| crystal | space group | system | method | theoretical energy gap [eV] |
|---|---|---|---|---|
| MgZrIrIn (110) | F4̄3m | film 4.6 angstroms in thickness | HSE12s | 0.00 |